Crystal	System	Functional	Result
Hf0.5Zr0.5O2:(Ga,Nb) in the polar Pca2₁ phase, on 12.5% and 12.5% of cation sites respectively	fully relaxed, single Hf12Zr12Ga4Nb4O64 SQS	r²SCAN+rVV10	effective coordination number of Ga 5.3; average bond distance of Ga to its bonded neighbors 2.002 Å; effective coordination number of Hf 6.5; average bond distance of Hf to its bonded neighbors 2.116 Å; effective coordination number of Zr 6.4; average bond distance of Zr to its bonded neighbors 2.127 Å
wz-GaN:Ca,Si with 4.17% Ca and 4.17% Si as percentages of all cation sites	fully relaxed, single Ga44Ca2Si2N48 SQS	r²SCAN+rVV10	effective coordination number of Ga 4.0; average bond distance of Ga to its bonded neighbors 1.945 Å; effective coordination number of Ca 4.0; average bond distance of Ca to its bonded neighbors 2.229 Å; effective coordination number of Si 4.0; average bond distance of Si to its bonded neighbors 1.777 Å
wurtzite-type GaN with lutetium substituted on 33.3% of the cation sites	fully relaxed, single Ga32Lu16N48 SQS	r²SCAN+rVV10	effective coordination number of Ga 4.0; average bond distance of Ga to its bonded neighbors 1.969 Å; effective coordination number of Lu 4.0; average bond distance of Lu to its bonded neighbors 2.168 Å; effective coordination number of N 3.7; average bond distance of N to its bonded neighbors 2.012 Å
layered hexagonal (held flat) GaN with Sc on 25% of the cation sites	clamped to the wurtzite phase's (0001) plane at 0% biaxial strain, one quasi-random Ga36Sc12N48 cell	r²SCAN+rVV10	effective coordination number of Ga 3.1; average bond distance of Ga to its bonded neighbors 1.860 Å; effective coordination number of Sc 4.0; average bond distance of Sc to its bonded neighbors 2.043 Å; effective coordination number of N 3.1; average bond distance of N to its bonded neighbors 1.894 Å
cubic rocksalt (B1) GaN with calcium and tantalum substituting 4.17% and 2.08% of the cations, respectively	fully relaxed, single Ga45Ca2TaN48 SQS	r²SCAN+rVV10	effective coordination number of Ga 5.9; average bond distance of Ga to its bonded neighbors 2.111 Å; effective coordination number of Ta 6.0; average bond distance of Ta to its bonded neighbors 2.094 Å; effective coordination number of Ca 6.0; average bond distance of Ca to its bonded neighbors 2.296 Å
Yb-doped layered hexagonal GaN (25% of cation sites, layers held flat)	fully relaxed, single Ga36Yb12N48 SQS	r²SCAN+rVV10	effective coordination number of Ga 3.7; average bond distance of Ga to its bonded neighbors 1.979 Å; effective coordination number of Yb 4.7; average bond distance of Yb to its bonded neighbors 2.217 Å; effective coordination number of N 3.7; average bond distance of N to its bonded neighbors 2.023 Å
wurtzite-type GaN with lanthanum substituted on 16.7% of the cation sites	(0001) film, -1% biaxial strain, one Ga40La8N48 SQS	r²SCAN+rVV10	effective coordination number of Ga 4.0; average bond distance of Ga to its bonded neighbors 1.957 Å; effective coordination number of La 4.0; average bond distance of La to its bonded neighbors 2.337 Å; effective coordination number of N 3.5; average bond distance of N to its bonded neighbors 1.970 Å
rs-Al0.83Sc0.17N with 33.3 cation% Ga	fully relaxed, single Al24Ga16Sc8N48 SQS	r²SCAN+rVV10	effective coordination number of Ga 5.9; average bond distance of Ga to its bonded neighbors 2.101 Å; effective coordination number of Sc 5.9; average bond distance of Sc to its bonded neighbors 2.162 Å; effective coordination number of Al 5.9; average bond distance of Al to its bonded neighbors 2.054 Å
wurtzite-type GaN with scandium substituted on 50% of the cation sites	(0001) film, -2% biaxial strain, one Ga24Sc24N48 SQS	r²SCAN+rVV10	effective coordination number of Ga 4.0; average bond distance of Ga to its bonded neighbors 1.956 Å; effective coordination number of Sc 4.0; average bond distance of Sc to its bonded neighbors 2.071 Å; effective coordination number of N 3.9; average bond distance of N to its bonded neighbors 2.005 Å
wurtzite-type Ga0.75Sc0.25N with lanthanum substituted on 2.08% of the cation sites	fully relaxed, single Ga35Sc12LaN48 SQS	r²SCAN+rVV10	effective coordination number of Ga 4.0; average bond distance of Ga to its bonded neighbors 1.958 Å; effective coordination number of Sc 4.0; average bond distance of Sc to its bonded neighbors 2.078 Å; effective coordination number of La 4.0; average bond distance of La to its bonded neighbors 2.318 Å
gallium- and fluorine-doped tetragonal ZrO2 (space group P42/nmc) with Ga on 3.12% of the cation sites and F on 1.56% of the anion sites	fully relaxed, single Zr31GaO63F SQS	r²SCAN+rVV10	effective coordination number of Ga 4.0; average bond distance of Ga to its bonded neighbors 1.890 Å; effective coordination number of Zr 6.6; average bond distance of Zr to its bonded neighbors 2.149 Å; effective coordination number of O 3.2; average bond distance of O to its bonded neighbors 2.139 Å
wurtzite GaN	(0001) film at +2% biaxial strain	r²SCAN+rVV10	effective coordination number of Ga 4.0; average bond distance of Ga to its bonded neighbors 1.964 Å; effective coordination number of N 4.0; average bond distance of N to its bonded neighbors 1.964 Å
layered hexagonal (held flat) GaN with Zn on 8.33% of the cation sites and Nb on 4.17% of the cation sites	stress-free, one quasi-random Ga42Zn4Nb2N48 cell	r²SCAN+rVV10	effective coordination number of Ga 3.5; average bond distance of Ga to its bonded neighbors 1.938 Å; effective coordination number of Zn 3.3; average bond distance of Zn to its bonded neighbors 1.991 Å; effective coordination number of Nb 3.9; average bond distance of Nb to its bonded neighbors 1.972 Å
wurtzite-type GaN with lanthanum substituted on 25% of the cation sites	fully relaxed, single Ga36La12N48 SQS	r²SCAN+rVV10	effective coordination number of Ga 3.9; average bond distance of Ga to its bonded neighbors 1.973 Å; effective coordination number of La 4.1; average bond distance of La to its bonded neighbors 2.369 Å; effective coordination number of N 3.3; average bond distance of N to its bonded neighbors 1.996 Å
rs-Al0.67Sc0.33N with 33.3 cation% Ga	fully relaxed, single Sc16Al16Ga16N48 SQS	r²SCAN+rVV10	effective coordination number of Ga 5.8; average bond distance of Ga to its bonded neighbors 2.121 Å; effective coordination number of Sc 5.9; average bond distance of Sc to its bonded neighbors 2.179 Å; effective coordination number of Al 5.9; average bond distance of Al to its bonded neighbors 2.077 Å
cubic zinc-blende Al0.75Sc0.25N with 33.3% of the cations substituted by Ga	fully relaxed, single Al20Ga16Sc12N48 SQS	r²SCAN+rVV10	effective coordination number of Ga 4.0; average bond distance of Ga to its bonded neighbors 1.957 Å; effective coordination number of Sc 4.0; average bond distance of Sc to its bonded neighbors 2.066 Å; effective coordination number of Al 4.0; average bond distance of Al to its bonded neighbors 1.908 Å